## magnesium zirconium carbide MgZr$_{4}$C$_{3}$ (No. 166), (10$\bar{1}$1)-oriented surface, terminated by Zr over C, Mg, Zr, Zr, C and C
r2SCAN meta-GGA results
work function: 3.05 eV

## Zr-Sn compound Zr$_{2}$Sn (No. 62), (001)-oriented surface, terminated by Zr over Sn
r2SCAN meta-GGA results
work function: 3.54 eV